Computed values

r2SCAN+D3(BJ) run on Ag₂RhCl₆ in No. 148, Rh_Ag⁰, 36 atoms/cell finished: DOS within ~0.4 eV of EF = 0.606 states/eV per atom
DFT (PBEsol) run on Ta₄Ti₃C₇ in No. 160 finished: DOS within ~0.4 eV of EF = 0.288 states/eV per atom
r2SCAN+rVV10 run on Hf3Si2 in P4/mbm finished: DOS within ~0.4 eV of EF = 0.616 states/eV per atom
r2SCAN meta-GGA run on La₂FePdO₆ in No. 148, Fe_La⁰, 30 atoms/cell (remark: not the ground state) finished: DOS within ~0.4 eV of EF = 0.128 states/eV per atom, spin polarization near the Fermi level = -90.86 %, total spin magnetic moment of the cell = 17 Bohr magnetons, maximum local spin moment = 3.935 Bohr magnetons
r2SCAN meta-GGA run on Mg₃Ru₃Ga₂B in No. 157, Pb_Mg, site fraction 1/9 finished: DOS within ~0.4 eV of EF = 0.375 states/eV per atom
DFT (PBEsol) run on Pd3S in Cmcm, Ag substituting for Pd (9-fold site), 1 in 24 finished: DOS within ~0.4 eV of EF = 0.500 states/eV per atom
BEEF-vdW run on Co₄Pd₃ in No. 156 finished: DOS within ~0.4 eV of EF = 1.077 states/eV per atom, spin polarization near the Fermi level = -70.03 %, maximum local spin moment = 1.964 Bohr magnetons
DFT (PBEsol) run on NaCu₄Se₂S₂ in No. 156 finished: DOS within ~0.4 eV of EF = 0.283 states/eV per atom
r2SCAN meta-GGA run on Ti₂RuFe₂IrZn₂ in No. 115 (remark: doubtful) finished: DOS within ~0.4 eV of EF = 0.784 states/eV per atom, spin polarization near the Fermi level = -60.34 %, maximum local spin moment = 2.515 Bohr magnetons
r2SCAN meta-GGA run on BaNb₇O₉ in No. 123, Cd_Nb (site 1 of 3), site fraction 1/14 (remark: doubtful) finished: DOS within ~0.4 eV of EF = 0.228 states/eV per atom
HSE06 hybrid DFT run on TaW₂N₃ in No. 156, Vac_N⁰ (site 4 of 6), 48 atoms/cell finished: DOS within ~0.4 eV of EF = 0.409 states/eV per atom
r2SCAN meta-GGA run on AuSb (010) surface in No. 62, 7.6 Å thin film finished: DOS within ~0.4 eV of EF = 0.419 states/eV per atom